DFT results

compound  space group  system  method  remark  ⁷⁵As nuclear quadrupole coupling constant [MHz]  site spin magnetisation (Voronoi-cell integration) [electrons]
zinc-blende GaAs  F-43m  Be on Ga's site next to a vacancy of As, charge -1, spin 1/2, about Cs symmetry, nucleus: As with 4 Ga at 2.44 to 2.52 Å, 5.95 Å from the atom with the most spin, mean of 2 alike  DD-PBE0 on HSE06 geometries  this charge is never the stable one  26.2  0.025